Calculated properties

[HSE06] quartz (silicon dioxide) in P3221, No. 154, interstitial Mg diffusion, path: the lowest for long-range travel along one line, charge +2 (remark: not checked against measurements): activation barrier for hopping = 0.07 eV, pressure derivative of the migration barrier, dE_m/dP = 3.8 Å^3, slope of migration energy vs. tensile biaxial strain in the (001) plane = 2 meV/%, min. dE_m/dε over orientations (uniaxial stress ∥ [100], tensile ε > 0) = -14 meV/%, maximum strain derivative of the migration barrier over orientations, uniaxial stress along [100] (tensile strain positive) = 12 meV/%
[harmonic transition-state theory on RPBE//rev-vdW-DF2] the reaction AlCpI2* → AlCpI* + I* on Al/Co-terminated CoAl(110) (remark: close to its periodic image, so may depend on the cell's size; the barrier may be far too high, as the path may not begin at the reactant's lowest pose; no saddle was found on the path): log₁₀(k_−1/s⁻¹), reverse step, per site with θ = 1 for each reacting adsorbate, T = 300 °C = 4.8, log10 of the probability of reaction per surface impingement from the gas at 300 °C = 0.0
[HSE06-D3(BJ)//r2SCAN+rVV10] clean amorphous Al2O3 surface, reaction Al* + 3 CH3OH(g) → Al vacancy holding 3 H + Al(OCH3)3(g) at a top Al atom (originally bonded to 3 O), A = 1.11 nm² per surface cell (remark: r2SCAN+rVV10 missed its lab check on which materials etch; one patch of a glass that a learned potential made): overall reaction energy, normalized per atom removed = -0.99 eV
[r2SCAN+rVV10] clean Mo(110), reaction MeSH → CH3S* + H* (MeSH = methanethiol), slab cell with a surface area of 1.12 nm² (remark: not checked against measurements): adsorbed-product state energy with respect to the isolated reactants = -3.54 eV
[PBEsol ΔSCF on HSE06 geometries] SiO2 on (001)-oriented Si0.75Ge0.25 strained to match the silicon lattice, Si atom (bonded to 1 H at 1.46 Å, 1 O at 1.64 Å and 2 Si at 2.33 to 2.35 Å; 0.7 Å into the Si0.75Ge0.25 from the interface) in a stack (remark: atoms' shifts narrowly missed their lab check; one small model of the interface; the alloy is an ordered stand-in; the frozen core made Si's shifts 12% too large in test molecules): Si 2p BE shift (reference: mean peak position inside the Si0.75Ge0.25) = 0.78 eV, initial-state Si 2p binding-energy shift with respect to the average line position in the Si0.75Ge0.25 interior = 0.18 eV, screening contribution to the Si 2p binding energy shift relative to the average in the Si0.75Ge0.25 interior = 0.60 eV
[rev-vdW-DF2] elementary step SiH3SiH2* → SiH3* + SiH2* on CoSi2(110) with mixed Co/Si termination (remark: not checked against measurements; a bond is so stretched that an adsorbate may be little more than its pieces): surface reaction energy ΔE, each adsorbate in its own cell = -0.05 eV
[LAK on r2SCAN geometries] amorphous InGaZnO4 (cooled at 270 K/ps), In atom (bonded to 6 O at 2.12 to 2.33 Å), defect-free, quenched sample 5 (remark: such values missed their lab check, which had only other elements; a learned potential made the glass): C_Q(¹¹⁵In) = -196 MHz
[r2SCAN + transition-state theory with r2SCAN vibrations] hafnium disilicide in Cmcm, No. 63, stoichiometric composition (remark: this method missed its lab check on diffusion in compounds; a lower path may exist): Arrhenius activation energy of the c-axis mass-transport diffusion coefficient of complete formula units (not a tracer coefficient) at 300 °C = 3.88 eV, lg(D_∥c/(cm²/s)) for net, non-tracer transport of complete formula units, T = 100 °C = -52.8, lg(D_∥c/(cm²/s)) for net, non-tracer transport of complete formula units, T = 300 °C = -34.5, lg(D_∥c/(cm²/s)) for net, non-tracer transport of complete formula units, T = 400 °C = -29.5, pre-exponential term of the formula-unit diffusion coefficient for net transport in the c direction (not a tracer diffusivity) = 0.4 cm²/s, activation volume of the effective mass-transport diffusion coefficient of complete formula units, non-tracer, ∥ c = 1.45 atomic volumes
[r2SCAN with half a core hole] amorphous In-Zn oxide (In:Zn = 1:3), O atom (neighbours Zn at 1.98 Å (which has 4 O), Zn at 1.99 Å (4 O), Zn at 2.06 Å (3 O), In at 2.10 Å (5 O); 2.74 Å from the defect) at an O vacancy (charge 0; the missing O was bonded to 2 In and 2 Zn; nearest metals Zn at 1.6 Å, Zn at 1.8 Å, In at 1.9 Å, In at 2.8 Å and Zn at 2.9 Å) (remark: such values missed their lab check; a learned potential made the glass): O K-edge NEXAFS onset shift referenced to the same atom without the defect = -0.28 eV, O K-edge XAS centroid shift vs. the same atom in the defect-free structure = -0.17 eV
[LAK] ordered Mg0.5Zn0.5Ag in Fm-3m, No. 225 (remark: not checked against measurements): ballistic-limit conductance per cross-sectional area, current crossing the (001) plane = 0.852 ×10¹⁵ S/m², ballistic-limit conductance per cross-sectional area, current crossing the (110) plane = 0.836 ×10¹⁵ S/m², ballistic-limit conductance per cross-sectional area, current crossing the (111) plane = 0.877 ×10¹⁵ S/m², orientation-averaged ballistic conductance per unit area = 0.854 ×10¹⁵ S/m²
[harmonic transition-state theory on RPBE//rev-vdW-DF2] the reaction AlH2(Me-amd)* → AlH2* + Me-amd* on Al-terminated RuAl(100), Me-amd: N,N'-dimethylacetamidinate (remark: the saddle is mainly another motion than the bond's breaking): log10 k_fwd (s⁻¹) at 200 °C = 5.9, log10 k_fwd (s⁻¹) at 300 °C = 7.1, log10 k_fwd (s⁻¹) at 400 °C = 7.9, log₁₀(k_−1/s⁻¹), reverse step, per site with θ = 1 for each reacting adsorbate, T = 300 °C = 5.5, log10 of the probability of reaction per surface impingement from the gas at 300 °C = -2.0
[PBE0-D3(BJ)//ωB97X-D3(BJ)] gas-phase ligand-exchange reaction WF6 + SiH2Cl2 → WClF5 + SiH2ClF (remark: not checked against measurements): Δ_rH(298 K) = -4.7 kJ/mol
[r2SCAN+rVV10] non-polar orthorhombic (Pbcn) Hf0.75Zr0.25O2 with uncompensated vacancies on 3.12% of the O sites, unstressed, disorder represented by a single Hf24Zr8O62 quasirandom cell (remark: not checked against measurements): energy difference from the polar Pca2_1 phase, E − E(Pca2_1) = 104.5 meV per formula unit
[HISS] interstitial H near the interface of amorphous HfO2 on amorphous In2O3, 2.1 Å into the amorphous In2O3 from interface 2, bonded to 1 O at charge +1, bonded to 1 In at charge -1 (remark: one site in one model; one charge is only metastable; includes a wider rearrangement of the stack; not converged with the cell's size; its depth differs with its charge; the same calculation in HSE06 missed its lab check): ε(+1/-1) − E_VBM, a-In2O3 = 4.20 eV
[ωB97M-V//ωB97X-D3(BJ)] gaseous Ru(allyl), name: (allyl)ruthenium (remark: a ground state's spin is unsure; spin-contaminated; lacks the spin-orbit correction): ΔE for anion relaxation from the neutral equilibrium structure = 0.00 eV
[rev-vdW-DF2] bare TiN(100) surface, ordered monolayer of the thiol C10H5F17S (R-SH → RS* + ½ H2, R = 1H,1H,2H,2H-perfluorodecyl), molecules packed at 3.2 per nm², 2 to a cell (remark: not checked against measurements): reaction energy per molecule relative to the uncoated surface and gas-phase molecules (negative = favorable) = -1.90 eV, energy change per unit area on reaction of the gas with the uncoated surface (negative if energy is released) = -6.1 eV/nm², Φ_bare = 3.18 eV
[RPBE] fcc nickel, migration of the Ni vacancy, path: a nearest-neighbour hop (remark: this method missed its lab check): E_m(ΔV/V_0 = -1.5%, hydrostatic strain) = 1.089 eV, E_m(ΔV/V_0 = +1.5%, hydrostatic strain) = 1.025 eV, migration energy at -2% biaxial strain in the (111) plane for the most favorable orientation = 1.110 eV, migration energy at +2% biaxial strain in the (111) plane for the most favorable orientation = 0.978 eV, minimum hopping barrier among orientations at ε = -1% under uniaxial stress σ ∥ [100] = 1.025 eV, minimum hopping barrier among orientations at ε = +1% under uniaxial stress σ ∥ [100] = 0.981 eV
[B2GP-PLYP-D3(BJ)//ωB97X-D3(BJ)] gas-phase electron-impact dissociative ionization e + BH3(CO) → BH3⁺ + CO + 2e (remark: not checked against measurements): thermochemical reaction threshold ΔE(0 K) = 12.87 eV
[HSE06 ΔSCF on r2SCAN geometries] wurtzite zinc(II) oxide in P63mc, No. 186, point defect Sb_Zn, charge +3, atom: Zn with 3 O at 1.90 Å, 5.4 Å from the defect (remark: such values missed their lab check, which had only other elements): Zn 2p BE shift vs. pristine crystal = 1.72 eV
[GGA-PBEsol] m-hafnia, point defect S_i, at the global minimum of its migration energy profile (remark: a rival form or path lies close; not checked against measurements): lowest diagonal component of the elastic dipole tensor in its principal axes, for charge state +2 and a Fermi level at the valence band edge (positive if it swells the crystal) = 7.1 eV, middle eigenvalue of the elastic dipole tensor, charge state +2, E_F at the valence band maximum (positive for lattice expansion) = 11.2 eV, largest principal value of the elastic dipole tensor in charge state +2 with the Fermi level at the VBM (positive for lattice expansion) = 19.4 eV
[HSE06 + Boltzmann transport with a constant relaxation time] ScRh6P4 in P-6, r2SCAN structure (remark: the same calculation in r2SCAN missed its lab check on Hall coefficients for a constant mean free path; so anisotropic that a polycrystal's value can lie far from the mean): 295 K ordinary Hall coeff. (low field, B along a, − for electrons, + for holes) = -2.56 ×10⁻¹⁰ m³/C, ordinary weak-field Hall coefficient at 295 K with the field along the c axis (negative for electron-like carriers) = -8.44 ×10⁻¹⁰ m³/C, 295 K ordinary Hall coeff. (low field, avg. over directions, − for electrons, + for holes) = -4.52 ×10⁻¹⁰ m³/C
[r²SCAN] beta-Si3N4 in P63/m, C on N's site, on the N site with 3 Si neighbours at a mean 1.74 Å, net spin 1 μB at charge 0 and 0 μB at charge -1, in a metastable form at charge 0 (remark: such energies were too low in their lab check): E_em^vert (e⁻ capture, initial q = 0) = 2.79 eV, E_abs for electron photoemission to the conduction band from q = -1 (vertical) = 4.28 eV, vertical optical emission energy, defect to valence band, charge -1 before capture = 0.71 eV, E_opt (vertical), hole photoionization to the valence band from charge 0 = 2.20 eV
[DD-PBE0 on HSE06 geometries] diamond cubic silicon, point defect Cd_i, charge +1, spin 1/2, about Td symmetry, nucleus: Si with 4 Si at 2.36 Å, 7.08 Å from the atom with the most spin, mean of 4 alike (remark: this charge is never the stable one; probably depends on the cell's size): site spin magnetisation (Voronoi-cell integration) = 0.001 electrons
[r2SCAN with semicore states] amorphous InGaZnO_x (In/Ga/Zn molar ratio 2/2/1), Ga atom (bonded to 5 O at 1.87 to 1.98 Å), quenched, defect-free, sample ID 2 (remark: such values missed their lab check; a learned potential made the glass): ⁷¹Ga NMR quadrupolar coupling parameter C_Q = -6.0 MHz
[G0W0@r2SCAN + r2SCAN relaxation energies] 2H-aluminum nitride, point defect Pd_i (remark: a lower state may be missing; less sure for a partly filled d or f shell; the host's gap may be too narrow; not converged with the cell's size; not checked against measurements): E(+1/0) - E_VBM = 2.08 eV
[transition-state theory on optB88-vdW//r2SCAN+rVV10 (no better than guessing on published processes)] bare TiN(100) versus amorphous SiO2 with 4.1 OH per nm², initial uptake of WCl5 after the inhibitor aniline (100 Pa; a full layer wherever it stays), precursor at 10 Pa (remark: r2SCAN+rVV10 missed its lab check on sticking probabilities; first steps on ideal surfaces, not a film's selectivity; one patch of a glass that a learned potential made; the limits are for a further step that takes 1 s or no time; the slab has a lower form; this approach missed its lab check on selectivity; uptake on TiN(100) is rough): lower limit of log10 of the uptake rate on TiN(100) over that on SiO2 at 250 °C = -16.4, lower limit of log10 of the uptake rate on TiN(100) over that on SiO2 at 400 °C = -16.4, lower limit of log10 of the uptake rate on TiN(100) over that on SiO2 at 550 °C = -16.1, upper limit of lg(R_TiN(100)/R_SiO2) at T = 250 °C = 0.1, upper limit of lg(R_TiN(100)/R_SiO2) at T = 400 °C = 0.7, upper limit of lg(R_TiN(100)/R_SiO2) at T = 550 °C = 1.2
[ωB97M-V/SMD//B3LYP-D4] F⁻-induced Si–O bond scission in Si(CH3)2(OH)–OH (low-k SiCOH cluster model) in aqueous solution, with 3 extra explicit water molecules and 1 M etchant, via an associative route (remark: this method missed its lab check): effective activation Gibbs energy at 25 °C (maximum rise above the lowest preceding minimum, reactants included) = 96.1 kJ/mol, log10 of the per-bond transition state theory rate in s⁻¹ at 25 °C in 1 M etchant = -4.0, log10 of the dilute-limit bimolecular TST rate constant per bond in M⁻¹ s⁻¹ at 25 °C = -4.0
[PBEsol ΔSCF on r2SCAN+rVV10 geometries] clean Ru(0001), C atom (in CH3Al; bonded to 3 H and Al) of reacted AlMe2Cl (split into CH3Al (on Ru), CH3 (on Ru) and Cl (on Ru)), θ = 0.99 nm⁻² (remark: not checked against measurements; other products may be lower): C 1s binding energy plus the adsorbate-free surface's work function, minus the 1s binding energy of C bonded to 3 H and Al in gaseous AlMe2Cl = -1.31 eV
[GGA-PBEsol] bixbyite indium(III) oxide, interstitial La diffusion, path: the lowest for long-range travel, charge +3 (remark: not checked against measurements): lowest eigenvalue of the saddle-point elastic dipole tensor relative to the orientation-averaged ground state (positive for lattice expansion) = 2.8 eV, middle principal value of the elastic dipole difference between the transition state and the orientational average of the ground state, positive for expansion = 12.3 eV, highest principal value of the activation elastic dipole tensor (saddle point minus orientation-averaged ground state, positive for expansion) = 15.2 eV
[ωB97M-V//ωB97X-D3(BJ)] gaseous Zn(OMe), name: methoxozinc (remark: the ion is at best metastable): energy change of the cation on relaxation from the neutral geometry = -0.09 eV
[rev-vdW-DF2] elementary step Ta(CH3O)(NH3)* → Ta(CH3OH)(NH2)* on the N termination of ε-TaN(10-11) (remark: this method puts whole depositions too far uphill): surface reaction energy ΔE, each adsorbate in its own cell = 0.57 eV
[a collision-limit estimate on ωB97M-V//PBE0-D3(BJ)] gas-phase reaction BiMe2(SiMe3) → BiMe2 + SiMe3 (remark: not checked against measurements): upper limit of log10 k∞ (k∞ in s⁻¹) at 200 °C = -6.6, upper limit of log10 k∞ (k∞ in s⁻¹) at 300 °C = -2.2, upper limit of log10 k∞ (k∞ in s⁻¹) at 400 °C = 0.9